Calculated properties

Crystal & Space group & Theory & Result \\
\hline
Sc$_{12}$RhIn$_{3}$ & P4/mmm & r2SCAN meta-GGA & EFG tensor eigenvalue V$_{zz}$ for Rh 11.3 ×10²¹ V/m²; asymmetry parameter of the electric field gradient at Rh 0.00 \\
Sr$_{3}$Zn$_{2}$O$_{4}$Cl$_{2}$ & I4/mmm & r2SCAN meta-GGA & average volume per atom 17 Å³/atom \\
Mg$_{4}$Pt$_{2}$Ga$_{3}$ & C2/m & r2SCAN meta-GGA & average volume per atom 18 Å³/atom \\
K$_{3}$USb$_{2}$Se$_{6}$ & C2/m & r²SCAN+rVV10 & effective mass of electrons along the crystallographic a axis 0.49 m_0; conduction-band effective mass along b 0.50 m_0; effective mass of electrons along the ab-plane normal 14 m_0 \\
SrCaCuSi$_{3}$ & Fmmm & r2SCAN meta-GGA & D(E$_{F}$) 0.13 per eV per atom \\
K$_{3}$Ac$_{2}$PuS$_{6}$ & C2/m & r²SCAN+rVV10 & saturation magnetization 0.17 T \\
Ni6Sb2P & P-62m & r2SCAN meta-GGA & unscreened plasma frequency 4.07 eV; v$_{F}$,rms 3.58 ×10⁵ m/s; ρ$_{0λ}$ product 11.9 ×10⁻¹⁶ Ω m²; smallest principal plasma frequency 4.05 eV; maximum plasma energy ħω_p 4.13 eV; ρλ product along the best axis 10.8 ×10⁻¹⁶ Ω m² \\
Sr$_{2}$Cu$_{3}$ZnGe$_{4}$ & P-4m2 & r2SCAN meta-GGA & orbital-resolved DOS at E$_{F}$ for Sr 4d (eV⁻¹ per Sr atom) 0.28; orbital-resolved DOS at E$_{F}$ for Cu 3d (eV⁻¹ per Cu atom) 0.15; orbital-resolved DOS at E$_{F}$ for Zn 3d (eV⁻¹ per Zn atom) 0.017; orbital-resolved DOS at E$_{F}$ for Ge 4s (eV⁻¹ per Ge atom) 0.047; orbital-resolved DOS at E$_{F}$ for Ge 4p (eV⁻¹ per Ge atom) 0.49 \\
K$_{2}$UOS$_{3}$ & Immm & r²SCAN+rVV10 shifted to the HSE06 gap & refractive index at 589 nm for light polarized along a 2.32; RI at 589 nm (along b) 3.33; refractive index along the c axis at 589 nm 3.03 \\
La8RuAu2C & P-1 & r2SCAN meta-GGA & orbital-resolved DOS at E$_{F}$ for La 5d (eV⁻¹ per La atom) 0.87; orbital-resolved DOS at E$_{F}$ for La 4f (eV⁻¹ per La atom) 0.079; orbital-resolved DOS at E$_{F}$ for Ru 4d (eV⁻¹ per Ru atom) 0.21; orbital-resolved DOS at E$_{F}$ for Au 5d (eV⁻¹ per Au atom) 0.082; orbital-resolved DOS at E$_{F}$ for C 2p (eV⁻¹ per C atom) 0.19 \\
WNi$_{4}$Rh & C2/m & r2SCAN meta-GGA & calculated E$_{g}$ 0.0 eV \\
TiIrSi & Pnma & r2SCAN meta-GGA & distance between the nearest iridium and silicon atoms 2.38 angstrom; distance between the nearest titanium and silicon atoms 2.69 angstrom \\
Sc$_{6}$SnBi$_{2}$Te$_{3}$ & C2/m & r²SCAN+rVV10 & CIE 1976 lightness 69; colour parameter a* 1; b* coordinate in CIELAB colour space 1; C*$_{ab}$ 1 \\
CuV$_{3}$(PO$_{4}$)$_{6}$ & R3 & r2SCAN meta-GGA & E above hull 41 meV per atom; cohesive energy (E$_{coh}$) 5.33 eV/atom; crystal density 3.10 g/cm^3 \\
EuZrAs2 & R-3m & r2SCAN meta-GGA & unscreened plasma frequency 1.92 eV; v$_{F}$,rms 2.80 ×10⁵ m/s; ρ$_{0λ}$ product 41.8 ×10⁻¹⁶ Ω m²; smallest principal plasma frequency 1.33 eV; maximum plasma energy ħω_p 2.16 eV; ρλ product along the best axis 32.5 ×10⁻¹⁶ Ω m² \\
CaMnC & P4/nmm & r²SCAN+rVV10 & logarithmic derivative of the magnetic moment with respect to volume 0.45; hydrostatic bulk modulus 68.4 GPa \\